| Formula | Functional | Remark | Thermochemical threshold energy at 0 K [eV] |
|---|---|---|---|
| the gas-phase dissociative ionization e⁻ + SiFClBrI → SiFClI + Br⁺ + 2 e⁻ | PBE0-D3(BJ)//ωB97X-D3(BJ) | not checked against measurements | 15.58 |
| DEA reaction of an isolated Sb(SH) molecule yielding Sb⁻ and neutral SH | CCSD(T)//ωB97X-D3(BJ) | not checked against measurements | 1.25 |